Simulation summary

Within DFT (PBEsol), a Re atom occupying a Ti lattice site (Re<sub>Ti</sub>) in Ti<sub>2</sub>Ag (I4/mmm) (1 in 18) is found to have a substitution energy of 0.63 eV.